DFT results

* Rh in #225, decohesion at a (111) layer of iridium atoms substituting for rhodium, iridium sheet concentration 4.0/nm², equivalent to 1 in every 4 primitive planar cells, neutral supercell, split at an interlayer distance of 2.19 Å: r2SCAN+rVV10 on r2SCAN geometries (remark: the same calculation in r2SCAN missed its lab check) change in the relaxed work of separation per Ir atom (its segregation energy from the crystal to the new surface, negative if it embrittles) 0.12 eV, relative change in the relaxed work of separation (from the pure crystal's) 1.5 %